Relaxed structures from a DFT study of H on N's site at the threading edge (a-type) dislocation in AlN (P63mc)

They can include metastable forms and reference structures, such as a clean host or a free molecule. Learned potentials proposed many of the starting structures, and made any amorphous part.

The defect in the dipole's cell (Al340HN339, charge +1, net moment 1 μB), relaxed in r2SCAN:
680
Lattice="26.4386 0 -0.0002 1.6211 26.9622 -0.0001 0 0 9.9566" pbc="T T T"
Al 22.152 16.249 0.003
Al 19.306 16.442 0
Al 23.425 19.032 0.011
Al 18.057 19.318 0.012
Al 16.876 22.106 0.001
Al 20.046 21.819 0.062
N 8.976 9.052 1.819
N 22.199 0.136 1.902
N 18.93 0.157 1.904
N 15.614 0.33 1.902
N 25.521 0.276 1.897
N 2.404 0.448 1.895
N 12.291 0.54 1.901
N 5.716 0.609 1.897
N 9 0.66 1.9
N 20.576 2.801 1.897
N 23.813 2.826 1.896
N 17.336 2.873 1.899
N 0.658 2.95 1.895
N 14.039 3.046 1.9
N 3.976 3.122 1.897
N 7.335 3.315 1.901
N 10.686 3.277 1.901
N 19.014 5.497 1.895
N 22.191 5.47 1.893
N 25.38 5.525 1.893
N 15.814 5.609 1.899
N 2.173 5.663 1.897
N 12.537 5.823 1.906
N 5.474 5.884 1.905
N 8.981 6.242 1.931
N 20.658 8.173 1.887
N 23.72 8.184 1.886
N 17.614 8.259 1.887
N 26.77 8.29 1.884
N 14.623 8.435 1.883
N 3.328 8.483 1.879
N 11.744 8.713 1.858
N 6.197 8.771 1.853
N 19.203 10.931 1.882
N 22.184 10.877 1.881
N 25.164 10.956 1.879
N 1.669 11.145 1.878
N 16.263 11.11 1.882
N 13.361 11.348 1.875
N 4.575 11.388 1.87
N 7.478 11.62 1.855
N 10.473 11.603 1.857
N 20.704 13.588 1.876
N 23.646 13.613 1.875
N 17.792 13.78 1.884
N 26.563 13.813 1.878
N 3.039 14.041 1.875
N 14.887 14.016 1.882
N 5.974 14.238 1.869
N 11.965 14.222 1.872
N 8.972 14.3 1.868
N 22.151 16.253 1.876
N 19.304 16.428 1.896
N 25.028 16.463 1.873
N 1.5 16.703 1.877
N 16.414 16.688 1.887
N 4.456 16.883 1.875
N 13.473 16.874 1.88
N 7.459 16.976 1.874
N 10.479 16.973 1.876
N 23.342 19.075 1.888
N 18.094 19.32 1.904
N 26.29 19.349 1.874
N 2.854 19.519 1.879
N 15.074 19.522 1.886
N 5.903 19.629 1.88
N 12.038 19.632 1.883
N 8.973 19.669 1.881
N 20.147 21.806 1.916
N 24.255 21.877 1.885
N 16.912 22.077 1.905
N 27.481 22.085 1.889
N 4.227 22.228 1.887
N 13.724 22.246 1.895
N 7.398 22.313 1.888
N 10.56 22.322 1.89
N 22.192 24.371 1.914
N 18.802 24.57 1.905
N 25.585 24.564 1.899
N 2.469 24.751 1.893
N 15.479 24.792 1.901
N 5.743 24.898 1.893
N 12.217 24.937 1.897
N 8.985 24.971 1.894
H 20.765 18.792 2.059
Al 18.945 1.976 2.476
Al 22.195 1.954 2.475
Al 15.655 2.135 2.476
Al 25.481 2.073 2.475
Al 2.352 2.239 2.476
Al 12.328 2.347 2.477
Al 5.684 2.412 2.475
Al 9.003 2.475 2.476
Al 20.596 4.603 2.478
Al 23.795 4.627 2.478
Al 0.588 4.742 2.478
Al 17.391 4.675 2.479
Al 14.137 4.84 2.481
Al 3.865 4.908 2.48
Al 7.237 5.109 2.495
Al 10.8 5.064 2.505
Al 19.107 7.293 2.483
Al 22.191 7.265 2.482
Al 25.28 7.32 2.481
Al 16.05 7.403 2.485
Al 1.906 7.452 2.483
Al 4.897 7.644 2.483
Al 13.056 7.592 2.486
Al 7.705 7.944 2.492
Al 10.216 7.901 2.487
Al 17.678 10.05 2.484
Al 20.678 9.959 2.484
Al 23.697 9.971 2.482
Al 26.695 10.083 2.481
Al 14.729 10.234 2.48
Al 3.207 10.278 2.477
Al 6.105 10.539 2.473
Al 11.829 10.493 2.474
Al 8.97 10.749 2.471
Al 22.182 12.646 2.485
Al 19.196 12.705 2.486
Al 25.162 12.735 2.48
Al 1.655 12.938 2.477
Al 16.265 12.901 2.481
Al 13.359 13.137 2.478
Al 4.567 13.171 2.474
Al 7.488 13.367 2.476
Al 10.449 13.353 2.477
Al 20.682 15.33 2.489
Al 23.657 15.368 2.48
Al 17.769 15.557 2.481
Al 26.563 15.599 2.479
Al 3.037 15.83 2.475
Al 14.879 15.808 2.482
Al 5.983 16.009 2.476
Al 11.947 15.996 2.479
Al 8.968 16.068 2.477
Al 24.949 18.233 2.467
Al 1.421 18.493 2.473
Al 16.489 18.483 2.476
Al 4.413 18.666 2.474
Al 13.517 18.659 2.479
Al 7.448 18.756 2.475
Al 10.493 18.754 2.476
Al 18.47 21.107 2.464
Al 25.98 21.119 2.469
Al 2.687 21.299 2.47
Al 15.262 21.305 2.476
Al 5.838 21.413 2.472
Al 12.117 21.418 2.476
Al 8.98 21.455 2.474
Al 20.431 23.586 2.453
Al 23.96 23.675 2.468
Al 17.08 23.873 2.471
Al 27.307 23.868 2.47
Al 4.145 24.015 2.471
Al 13.809 24.038 2.475
Al 7.38 24.104 2.473
Al 10.59 24.114 2.474
Al 22.178 26.228 2.473
Al 18.857 26.381 2.469
Al 25.517 26.366 2.472
Al 2.405 26.539 2.473
Al 15.53 26.593 2.475
Al 5.713 26.692 2.473
Al 12.242 26.739 2.475
Al 8.987 26.771 2.474
Al 22.097 17.931 2.553
Al 19.321 18.146 2.554
Al 22.969 20.753 2.574
N 7.676 7.847 4.341
N 10.25 7.817 4.342
N 8.969 10.72 4.328
N 24.987 18.199 4.335
N 18.944 1.997 4.389
N 22.197 1.974 4.387
N 25.481 2.099 4.384
N 15.651 2.165 4.388
N 2.351 2.267 4.385
N 5.686 2.438 4.39
N 12.322 2.374 4.392
N 9.002 2.497 4.391
N 20.598 4.616 4.382
N 23.795 4.642 4.381
N 17.394 4.689 4.384
N 0.583 4.76 4.381
N 3.858 4.929 4.386
N 14.14 4.861 4.388
N 7.245 5.137 4.394
N 10.775 5.102 4.394
N 19.112 7.293 4.375
N 22.191 7.268 4.375
N 25.275 7.321 4.373
N 1.89 7.445 4.369
N 16.064 7.395 4.373
N 4.864 7.618 4.362
N 13.086 7.569 4.365
N 17.674 10.038 4.371
N 20.676 9.955 4.372
N 23.698 9.966 4.37
N 26.699 10.07 4.368
N 14.724 10.214 4.369
N 3.211 10.258 4.365
N 6.108 10.51 4.352
N 11.825 10.466 4.356
N 22.182 12.642 4.369
N 19.186 12.697 4.371
N 25.174 12.719 4.365
N 1.67 12.916 4.366
N 16.252 12.884 4.371
N 4.581 13.15 4.361
N 13.346 13.115 4.366
N 7.494 13.347 4.351
N 10.44 13.333 4.352
N 20.676 15.329 4.363
N 23.67 15.353 4.356
N 17.765 15.551 4.367
N 26.58 15.573 4.365
N 3.049 15.811 4.365
N 14.87 15.788 4.373
N 5.991 15.995 4.361
N 11.939 15.98 4.364
N 8.968 16.056 4.36
N 22.117 17.942 4.401
N 19.372 18.212 4.426
N 1.433 18.478 4.366
N 16.484 18.462 4.367
N 13.513 18.646 4.372
N 4.418 18.657 4.367
N 10.492 18.747 4.369
N 7.45 18.751 4.368
N 22.839 20.716 4.404
N 18.425 21.097 4.384
N 25.939 21.111 4.382
N 2.672 21.302 4.379
N 15.264 21.3 4.386
N 5.833 21.419 4.377
N 12.12 21.42 4.38
N 8.98 21.46 4.377
N 20.421 23.68 4.383
N 23.947 23.673 4.392
N 17.08 23.899 4.394
N 27.295 23.882 4.385
N 4.14 24.033 4.382
N 7.379 24.119 4.382
N 10.592 24.127 4.383
N 13.812 24.053 4.387
N 22.179 26.249 4.397
N 18.85 26.429 4.387
N 25.515 26.39 4.387
N 2.403 26.566 4.384
N 15.526 26.622 4.39
N 5.713 26.717 4.385
N 8.988 26.792 4.386
N 12.24 26.76 4.388
Al 12.544 5.831 4.942
Al 5.458 5.891 4.938
Al 8.973 6.298 4.861
Al 8.973 8.992 4.941
Al 23.486 19.042 4.945
Al 18.925 0.194 4.964
Al 22.204 0.17 4.963
Al 25.525 0.31 4.963
Al 15.602 0.373 4.966
Al 2.407 0.479 4.963
Al 5.717 0.634 4.962
Al 12.285 0.569 4.964
Al 8.998 0.682 4.962
Al 20.578 2.823 4.964
Al 17.333 2.898 4.963
Al 23.817 2.851 4.962
Al 0.659 2.978 4.961
Al 3.975 3.149 4.96
Al 14.035 3.075 4.961
Al 7.334 3.339 4.954
Al 10.682 3.307 4.955
Al 19.018 5.506 4.964
Al 22.192 5.48 4.964
Al 25.378 5.537 4.961
Al 15.821 5.618 4.959
Al 2.163 5.675 4.956
Al 17.615 8.249 4.969
Al 20.658 8.168 4.969
Al 23.721 8.179 4.967
Al 26.77 8.281 4.966
Al 14.627 8.417 4.967
Al 3.323 8.466 4.964
Al 6.202 8.731 4.955
Al 11.739 8.678 4.956
Al 19.194 10.913 4.974
Al 22.185 10.861 4.974
Al 25.174 10.935 4.97
Al 1.683 11.12 4.966
Al 16.248 11.085 4.97
Al 13.345 11.321 4.965
Al 4.589 11.362 4.962
Al 7.488 11.589 4.96
Al 10.458 11.572 4.961
Al 20.695 13.563 4.983
Al 23.664 13.583 4.975
Al 17.769 13.751 4.975
Al 26.587 13.78 4.967
Al 3.06 14.015 4.964
Al 14.863 13.987 4.97
Al 5.989 14.216 4.963
Al 11.945 14.198 4.966
Al 8.97 14.282 4.962
Al 22.171 16.184 4.986
Al 19.283 16.374 4.987
Al 25.06 16.424 4.971
Al 1.524 16.678 4.966
Al 16.388 16.662 4.978
Al 4.471 16.866 4.966
Al 13.455 16.854 4.971
Al 7.464 16.965 4.965
Al 10.472 16.961 4.967
Al 18.002 19.333 4.99
Al 26.324 19.326 4.966
Al 2.867 19.51 4.967
Al 15.055 19.507 4.975
Al 5.908 19.626 4.966
Al 12.031 19.627 4.97
Al 8.972 19.667 4.967
Al 24.234 21.886 4.96
Al 16.876 22.114 4.98
Al 27.475 22.097 4.962
Al 4.227 22.241 4.966
Al 7.399 22.324 4.966
Al 10.559 22.331 4.967
Al 13.717 22.258 4.971
Al 22.185 24.422 4.969
Al 25.586 24.599 4.965
Al 18.772 24.653 4.979
Al 2.471 24.78 4.965
Al 15.468 24.826 4.97
Al 5.746 24.921 4.964
Al 8.986 24.989 4.964
Al 12.214 24.957 4.966
Al 19.913 22.034 5.064
Al 20.844 18.923 5.244
N 11.744 8.713 6.836
N 6.197 8.77 6.831
N 8.976 9.052 6.797
N 4.576 11.387 6.848
N 7.478 11.619 6.833
N 10.473 11.603 6.835
N 5.975 14.237 6.847
N 8.973 14.299 6.846
N 22.179 16.188 6.835
N 23.53 19.008 6.797
N 20.013 21.894 6.846
N 22.198 0.136 6.881
N 18.929 0.16 6.882
N 15.61 0.338 6.881
N 25.521 0.277 6.875
N 2.404 0.449 6.873
N 12.289 0.543 6.879
N 5.716 0.61 6.875
N 9 0.661 6.878
N 20.577 2.802 6.875
N 23.813 2.826 6.875
N 17.336 2.874 6.878
N 0.658 2.95 6.874
N 14.038 3.049 6.879
N 3.976 3.122 6.875
N 7.335 3.315 6.879
N 10.685 3.278 6.88
N 19.015 5.497 6.873
N 22.191 5.47 6.871
N 25.38 5.525 6.872
N 15.813 5.609 6.877
N 2.173 5.663 6.875
N 12.536 5.824 6.884
N 5.474 5.883 6.883
N 8.981 6.242 6.909
N 20.658 8.173 6.865
N 23.72 8.183 6.864
N 17.614 8.258 6.865
N 26.771 8.287 6.862
N 14.623 8.435 6.861
N 3.329 8.482 6.857
N 19.202 10.93 6.86
N 22.184 10.874 6.859
N 25.167 10.949 6.857
N 1.671 11.14 6.856
N 16.261 11.107 6.861
N 13.361 11.347 6.853
N 20.703 13.586 6.858
N 23.657 13.595 6.853
N 17.785 13.772 6.862
N 26.571 13.801 6.855
N 3.042 14.039 6.854
N 14.885 14.013 6.86
N 11.964 14.222 6.85
N 19.288 16.388 6.851
N 25.051 16.441 6.857
N 1.513 16.699 6.856
N 16.409 16.687 6.87
N 4.461 16.883 6.853
N 13.468 16.873 6.859
N 7.461 16.976 6.852
N 10.478 16.973 6.854
N 17.994 19.333 6.855
N 26.349 19.345 6.856
N 2.878 19.521 6.855
N 15.045 19.522 6.864
N 5.91 19.631 6.857
N 12.028 19.633 6.861
N 8.972 19.67 6.859
N 24.304 21.883 6.855
N 16.876 22.092 6.873
N 27.498 22.089 6.862
N 4.233 22.231 6.865
N 13.713 22.25 6.87
N 7.399 22.315 6.866
N 10.557 22.323 6.867
N 22.186 24.367 6.895
N 18.786 24.6 6.891
N 25.586 24.565 6.879
N 2.471 24.753 6.871
N 15.472 24.799 6.878
N 5.744 24.899 6.871
N 12.215 24.939 6.875
N 8.985 24.972 6.872
N 20.836 19.006 7.072
Al 8.97 10.749 7.449
Al 26.016 21.115 7.449
Al 2.698 21.3 7.448
Al 5.841 21.414 7.45
Al 27.31 23.869 7.448
Al 4.147 24.016 7.449
Al 18.945 1.977 7.455
Al 22.194 1.954 7.454
Al 15.653 2.139 7.457
Al 25.481 2.073 7.454
Al 2.352 2.239 7.454
Al 12.327 2.349 7.456
Al 5.684 2.413 7.454
Al 9.003 2.476 7.455
Al 20.596 4.604 7.457
Al 23.795 4.627 7.456
Al 0.588 4.741 7.457
Al 17.391 4.675 7.457
Al 14.136 4.842 7.46
Al 3.865 4.908 7.458
Al 7.237 5.109 7.474
Al 10.799 5.065 7.484
Al 19.107 7.293 7.461
Al 22.191 7.265 7.46
Al 25.28 7.319 7.46
Al 16.05 7.403 7.463
Al 1.907 7.45 7.461
Al 4.898 7.643 7.462
Al 13.055 7.592 7.464
Al 7.706 7.944 7.47
Al 10.216 7.901 7.466
Al 17.678 10.049 7.463
Al 20.677 9.959 7.462
Al 23.697 9.969 7.461
Al 26.697 10.079 7.459
Al 14.728 10.232 7.459
Al 3.209 10.275 7.456
Al 6.105 10.538 7.451
Al 11.829 10.492 7.452
Al 22.184 12.644 7.463
Al 19.195 12.704 7.465
Al 25.17 12.724 7.461
Al 1.661 12.931 7.456
Al 16.262 12.897 7.462
Al 13.358 13.136 7.456
Al 4.57 13.169 7.453
Al 7.489 13.366 7.454
Al 10.449 13.352 7.455
Al 20.685 15.334 7.479
Al 23.679 15.342 7.472
Al 17.763 15.546 7.474
Al 26.582 15.583 7.457
Al 3.046 15.827 7.454
Al 14.874 15.806 7.461
Al 5.986 16.008 7.455
Al 11.945 15.994 7.458
Al 8.968 16.067 7.455
Al 22.245 17.883 7.457
Al 19.248 18.133 7.459
Al 25.036 18.207 7.474
Al 1.459 18.49 7.455
Al 16.453 18.486 7.476
Al 4.427 18.665 7.453
Al 13.501 18.658 7.46
Al 7.451 18.755 7.454
Al 10.489 18.753 7.456
Al 23.104 20.65 7.473
Al 18.409 21.108 7.451
Al 15.244 21.306 7.457
Al 12.111 21.419 7.454
Al 8.979 21.455 7.452
Al 20.409 23.598 7.466
Al 23.962 23.665 7.452
Al 17.069 23.88 7.454
Al 13.805 24.04 7.454
Al 7.38 24.105 7.451
Al 10.589 24.115 7.453
Al 22.176 26.226 7.452
Al 18.852 26.394 7.46
Al 25.516 26.366 7.452
Al 2.406 26.541 7.452
Al 15.528 26.598 7.455
Al 5.713 26.693 7.451
Al 12.241 26.74 7.453
Al 8.987 26.772 7.452
Al 20.875 19.306 9.081
N 1.89 7.445 9.348
N 4.864 7.618 9.34
N 13.087 7.568 9.344
N 7.676 7.847 9.32
N 10.25 7.817 9.32
N 23.697 9.967 9.349
N 26.698 10.071 9.347
N 14.726 10.215 9.348
N 3.211 10.258 9.344
N 6.107 10.51 9.33
N 11.826 10.466 9.335
N 8.969 10.72 9.306
N 22.181 12.644 9.347
N 19.188 12.7 9.349
N 25.169 12.724 9.346
N 1.668 12.916 9.345
N 4.58 13.15 9.339
N 13.348 13.116 9.345
N 7.494 13.348 9.329
N 10.441 13.333 9.331
N 23.653 15.365 9.349
N 26.576 15.574 9.344
N 3.048 15.811 9.344
N 5.99 15.995 9.34
N 11.941 15.98 9.343
N 8.968 16.056 9.339
N 22.131 17.957 9.308
N 19.357 18.203 9.323
N 1.431 18.478 9.348
N 4.417 18.657 9.348
N 10.492 18.747 9.349
N 7.45 18.751 9.347
N 22.914 20.68 9.276
N 18.944 1.991 9.368
N 22.196 1.97 9.366
N 25.481 2.098 9.362
N 15.654 2.157 9.369
N 2.351 2.267 9.363
N 5.686 2.438 9.368
N 12.322 2.373 9.371
N 9.003 2.498 9.37
N 20.597 4.614 9.361
N 23.794 4.641 9.36
N 17.395 4.687 9.363
N 0.582 4.76 9.36
N 3.858 4.93 9.364
N 14.141 4.859 9.367
N 7.245 5.137 9.372
N 10.776 5.101 9.373
N 19.112 7.293 9.354
N 22.191 7.268 9.353
N 25.274 7.321 9.351
N 16.065 7.395 9.351
N 17.675 10.04 9.35
N 20.676 9.956 9.35
N 16.257 12.888 9.351
N 20.677 15.343 9.353
N 17.782 15.561 9.36
N 14.873 15.788 9.351
N 24.972 18.208 9.359
N 16.489 18.468 9.371
N 13.514 18.647 9.354
N 18.37 21.098 9.37
N 25.957 21.117 9.362
N 2.676 21.303 9.358
N 15.25 21.305 9.367
N 5.834 21.419 9.355
N 12.116 21.421 9.359
N 8.979 21.46 9.356
N 20.434 23.598 9.393
N 23.95 23.662 9.372
N 17.072 23.894 9.373
N 27.299 23.883 9.363
N 4.141 24.033 9.361
N 7.379 24.119 9.36
N 10.591 24.127 9.362
N 13.809 24.054 9.366
N 22.176 26.236 9.375
N 18.857 26.401 9.376
N 25.514 26.387 9.366
N 2.404 26.567 9.363
N 15.526 26.62 9.37
N 5.713 26.717 9.364
N 8.987 26.792 9.365
N 12.24 26.76 9.367
Al 8.973 6.298 9.84
Al 18.925 0.183 9.943
Al 22.201 0.164 9.94
Al 25.524 0.309 9.941
Al 15.608 0.359 9.945
Al 2.407 0.48 9.942
Al 5.717 0.634 9.94
Al 12.286 0.568 9.942
Al 8.998 0.682 9.94
Al 20.577 2.82 9.942
Al 23.816 2.849 9.94
Al 17.334 2.895 9.942
Al 0.659 2.977 9.94
Al 3.975 3.149 9.938
Al 14.037 3.072 9.94
Al 7.334 3.339 9.932
Al 10.683 3.306 9.933
Al 19.018 5.506 9.942
Al 22.192 5.48 9.942
Al 25.377 5.537 9.939
Al 15.822 5.617 9.938
Al 2.163 5.675 9.934
Al 12.545 5.83 9.921
Al 5.458 5.891 9.916
Al 17.615 8.249 9.947
Al 20.658 8.169 9.947
Al 23.72 8.18 9.946
Al 26.769 8.282 9.944
Al 14.628 8.418 9.946
Al 3.323 8.466 9.943
Al 6.202 8.732 9.933
Al 11.739 8.678 9.935
Al 8.973 8.992 9.919
Al 25.172 10.939 9.949
Al 1.682 11.121 9.945
Al 16.25 11.088 9.949
Al 13.346 11.321 9.944
Al 4.589 11.362 9.941
Al 7.488 11.589 9.938
Al 10.458 11.571 9.939
Al 26.585 13.782 9.948
Al 3.06 14.015 9.943
Al 14.866 13.988 9.949
Al 5.989 14.216 9.942
Al 11.947 14.198 9.945
Al 8.971 14.282 9.941
Al 25.054 16.426 9.95
Al 1.521 16.678 9.946
Al 4.47 16.866 9.945
Al 13.458 16.854 9.95
Al 7.464 16.964 9.944
Al 10.473 16.96 9.946
Al 26.317 19.333 9.945
Al 2.865 19.511 9.948
Al 5.907 19.626 9.946
Al 12.032 19.628 9.949
Al 8.972 19.667 9.946
Al 24.233 21.865 9.92
Al 27.481 22.099 9.944
Al 4.228 22.241 9.944
Al 7.399 22.324 9.944
Al 10.558 22.331 9.946
Al 13.714 22.259 9.95
Al 22.182 24.4 9.943
Al 18.791 24.595 9.95
Al 25.586 24.594 9.941
Al 2.472 24.781 9.943
Al 15.471 24.822 9.947
Al 5.746 24.921 9.943
Al 8.985 24.989 9.943
Al 12.213 24.957 9.944
Al 19.195 10.916 9.952
Al 22.184 10.864 9.951
Al 20.696 13.576 9.955
Al 23.656 13.593 9.954
Al 17.777 13.761 9.953
Al 16.395 16.664 9.953
Al 15.06 19.513 9.954
